Simulation summary

* wet-chemical scission of the zirconium silicate model compound SiF3–OZr(OH)3 at its Si–O linkage by F⁻ in aqueous medium, 3 additional explicit H₂O, etchant at 1 mol L⁻¹, associative reaction path: r2SCAN-D4/SMD//B3LYP-D4 (remark: this method missed its lab check; includes the metal's uptake of water; the metal may hold too few waters; forms with a further bridge, which can be much lower, were left out) Gibbs free energy of the third intermediate (adduct) relative to the separated reactants at 25 °C -61.5 kJ/mol, free energy of the Si–O bond-breaking transition state TS4 relative to the isolated reactants at 25 °C -22.3 kJ/mol, free energy of the product complex with respect to the isolated reactants at 25 °C -40.6 kJ/mol
* aqueous cleavage of the Ge-N bond of Ge(OH)3-NHGeH3 (a cluster model of germanium oxynitride) by H2O2 (keeping its O-O bond), 3 additional explicit H₂O, etchant at 1 mol L⁻¹, associative reaction path: r2SCAN-D4/SMD//B3LYP-D4 (remark: this method missed its lab check) Gibbs free energy of the third intermediate (adduct) relative to the separated reactants at 25 °C -18.0 kJ/mol, free energy of the Ge–N bond-breaking transition state TS4 relative to the isolated reactants at 25 °C 22.4 kJ/mol, free energy of the product complex with respect to the isolated reactants at 25 °C -17.8 kJ/mol